When Cu₄S₄Ti (I4̄2m, #121) is calculated with PET-OMat-S (machine-learned potential), the volume per atom is 17.5 Å3/atom.

When In₂SSc₂ (R3̄m, #166) (-1.5% [112̄0] uniaxial strain, lateral dimensions fixed) is calculated with DFT (r2SCAN), the lowest zone-center optical phonon frequency (negative if imaginary) is 51.22 cm-1.